{"formula": "monoclinic MnSb₂S₄", "xc": "r2SCAN+rVV10", "remark": "without LO-TO splitting", "highest optical phonon frequency at Γ [cm^-1]": 332}
{"formula": "Ba4SrFeRu2O12", "sg": "Fmm2", "xc": "r2SCAN+U", "maximum atomic magnetic moment μ_max [Bohr magnetons]": 3.04, "magnetisation μ_0M [T]": 0.00, "energy by which FM order is favored over the best competing order [meV per magnetic atom]": -55}
{"formula": "NaBiTeSe", "sg": "R3m", "case": "temperature: 300, bands: hse06, carriers: holes, doping: 19", "xc": "AMSET without the carriers' screening of phonons (r2SCAN's bands fitted to HSE06's, with spin-orbit coupling)", "AMSET hole drift mobility at room temperature [cm2/V·s]": 8, "AMSET hole mobility along the second-best axis at room temperature [cm2/V·s]": 10, "polar optical phonon (POP) fraction of intrinsic hole scattering at room temperature [%]": 95, "1/τ_POP (holes, pure crystal, 300 K) [per ps]": 183.7, "μ_p from AMSET at room temperature and 10¹⁹ holes/cm³ [cm2/V·s]": 8, "σ (p = 10¹⁹ cm⁻³, 300 K, AMSET) [S/cm]": 13}
{"formula": "PbBi₃", "sg": "C2/m", "xc": "r2SCAN+rVV10", "formation energy from the elements [eV/atom]": 0.04}
{"formula": "PrNdW₂N₆", "sg": "P2₁/m", "case": "(011) surface", "xc": "r2SCAN meta-GGA", "surface energy γ [J/m2]": 0.83}
{"formula": "VWO₄", "sg": "P1̄", "xc": "HSEsol", "formation energy from the elements [eV/atom]": -2.40}
{"formula": "CsCu2Au3", "sg": "P6/mmm", "xc": "r2SCAN meta-GGA", "shear elastic modulus [GPa]": 19, "Young's modulus E [GPa]": 53}
{"formula": "Fe(OH)F", "sg": "R3m", "case": "(0001) surface", "xc": "r2SCAN+rVV10", "remark": "may be polar", "surface energy γ [J/m2]": 0.64}